Computed values

- AlN (10-10) bearing one NH$_2$ on every topmost Al atom and one H on every topmost N atom, recoil ejection of Al(NH2) from the surface, kick along the outward normal to the group Al(NH2) as a whole, which has 3 Al-N bonds to the surface and whose Al lies 2.49 Å below the highest atom, 0.93 nm² cell at 0 K: r²SCAN (remark: on a coarse k-mesh that may miss the band edges) calculated band gap of the slab (before the kick) 4.26 eV
- clean amorphous InGaZnO$_4$ after addition of HCl at 6.0 nm⁻², recoil ejection of Cl from the surface, kick along the outward normal to the Cl atom, which has 1 Cl-Zn bond to the surface and lies 0.59 Å below the highest atom, 1.16 nm² cell at 0 K: r²SCAN (remark: a learned potential made the glass; on a coarse k-mesh that may miss the band edges) calculated band gap of the slab (before the kick) 2.16 eV
- Al$_2$O$_3$ (R-3c), (01-12) cleavage through a layer of interstitial H, corundum-type structure, 2.05 H per nm² or 1 per 2 primitive cells of the plane, neutral cell, cut between atomic planes 1.35 Å apart, with O outermost on both sides, with H on the relaxed surface after cleaving: r²SCAN (remark: may depend on the slab's thickness; on a k-mesh that may miss the band edges) calculated band gap of the slab (with its surface states) 1.27 eV